CuAgAl2Te4 in P1 was studied in PET-MAD-S 1.6 (machine-learned potential), where its bulk modulus B equals 47 GPa.